DFT results

EtCOOH adsorbed on bare Cu(111), coverage 1.14 per nm², intact | r²SCAN+rVV10 | closest bonding distance of adsorbate O to surface Cu: 2.06 angstrom | largest Δr(C–O) upon adsorption: -0.038 angstrom | largest Δr(O–H) upon adsorption: 0.025 angstrom